{"formula": "ScPtSb (110) on GaAs (110)", "xc": "r2SCAN+rVV10 with HSE06 band edges", "valence offset (film less substrate) [eV]": 0.719, "conduction offset (film less substrate) [eV]": 0.190}
{"formula": "tetragonal MoO₂ (101)/MgAl₂O₄ (111) junction", "xc": "r2SCAN+rVV10", "remark": "this method failed a lab check: work of separation", "work of separation [J/m²]": 1.89}